Simulation summary

HSE predicts that interstitial Ru in diamond cubic Si (Fd-3m) (charge state +1, S = 1/2, approximately D2d symmetry) has a net spin on all the Ru atoms of 0.60 electrons and a net spin on all the Si atoms of 0.40 electrons.